First-principles data

We ran r²SCAN+D3(BJ) on Hf2IClBr4 (No. 6) (remark: without LO-TO splitting) and found that its highest optical phonon frequency at Γ is 280 1/cm.
We ran r2SCAN on CoGe2 (cobalt digermanide) (No. 64) ((100) biaxial strain, ε = -1.5%) (remark: without LO-TO splitting) and found that its highest optical phonon frequency at Γ is 301 1/cm.
We ran PET-OMAD-S (machine-learned potential) on CuAgZnGeS4 (No. 82) (sheared by +3.38% between the [110] and [001] axes) (remark: without LO-TO splitting) and found that its highest optical phonon frequency at Γ is 359 1/cm.
When VSe2 (vanadium(IV) selenide) (No. 136) is calculated with LDA (remark: without LO-TO splitting), the highest optical phonon frequency at Γ is 321 1/cm.